Simulation summary

## BiAg₂Pd₅ (C2/m), neutral Pd on the Bi site (Pd_Bi), simulation box of 32 atoms
PBEsol results
average DOS within approximately ±0.4 eV of the Fermi level: 0.716 states/eV per atom

## NbPbF₆ (Fm3̄m)
r²SCAN+SOC results
heat of formation: -2.87 eV per atom

## Ca2Ga3Al (Cm), (010) surface, 4.5 Å film
LDA results
WF: 3.80 eV

## NbTe2, sheet
LDA results
average DOS within approximately ±0.4 eV of the Fermi level: 0.848 states/eV per atom